Calculated properties

When F on N's site next to Mn on Ga's site in wurtzite GaN (P63mc) (charge -1, spin 5/2, about C1 symmetry, nucleus: Ga with 4 N at 1.91 to 1.96 Å, 3.19 Å from the atom with the most spin) is calculated with HSE06, the quadrupole coupling eQVzz/h of ⁶⁹Ga is -9.47 MHz, the field-gradient asymmetry η is 0.65, the net spin on the atom (in its Voronoi cell) is 0.008 electrons, the net s spin on the atom (in its PAW sphere) is 0.002 electrons, the net p spin on the atom (in its PAW sphere) is 0.003 electrons and the net d spin on the atom (in its PAW sphere) is 0.002 electrons.